At the TASK level, a Se vacancy with added F near the interface of amorphous Al2O3 on monolayer WSe2 (1.6 Å into the monolayer WSe2 from interface 1) (remark: one site in one model; one charge is only metastable; the same calculation in HSE06 missed its lab check) shows an ε(-2/-3) − E$_{VBM}$ (monolayer WSe$_2$) of 1.99 eV.